[vdW-DF-C09] AlMoRu2 (P4/mmm, No. 123): density of states within about 0.2 eV of the Fermi level = 0.591 states/eV per atom, mean Fermi velocity = 4.863 10⁵ m/s